DFT results

When substitutional zirconium on the yttrium site in MgP3Rh4Y2 in C222 (substituted fraction x = 1/6) is calculated with r²SCAN+SOC, the density of states within about 0.4 eV of the Fermi level is 0.431 states/eV per atom. When substitutional arsenic on the zinc site in chalcopyrite zinc tin phosphide in I-42d (substituted fraction x = 1/8) is calculated with HSE06 (remark: doubtful: it includes the strain energy of another functional's geometry), the substitution energy is 3.55 eV.